First-principles data

formula, symmetry, system, theory, enthalpy of formation [eV/atom], observed
La₇PmBi₇IO₃₂, P2, -, DFT (r2SCAN), -2.10, -
Ac₂AsSe, R3̄m, -, DFT (r2SCAN), -2.03, -
Nb3AsS6, P6322, -, DFT (r2SCAN), -1.04, -
Pd₂TlH, I4̄m2, -, r²SCAN+rVV10, -0.12, -
TiCoGa5, P4/mmm, -, BEEF-vdW, -0.28, -
Ba₆SrCuSn₈O₂₄, Cm, -, r²SCANh, -2.29, -
Rb2WS4, C2/m, -, r²SCAN+rVV10, -1.14, -
3R-molybdenum(IV) sulfide, -, -, r²SCAN+rVV10, -0.99, "MoS2 (hexagonal, P63/mmc): formation enthalpy = -275.7 kJ/mol, or -0.9525 eV/atom (298 K)"
Zr₅CN₄, R3̄m, -, DFT (LDA), -1.91, -
CuZn₁₄Ga₃Al₆TaV₇N₃₂, P1, -, DFT (r2SCAN), -0.79, -
RbMg₆(BF₄)F₁₂, C2/m, -, DFT (r2SCAN), -3.65, -
Ba3Ga3Ge2NbO14, P321, -, DFT-PBEsol, -2.39, -
CuVO₄, P1̄, -, r²SCAN+U, -1.55, -
TiWB₃, Cmcm, -, DFT (r2SCAN), -0.82, -
HgZn4TeSe4, Imm2, -, r²SCAN+rVV10, -0.65, -
Hf₃GeO₈, P4̄3m, no spin, DFT (r2SCAN), -3.33, -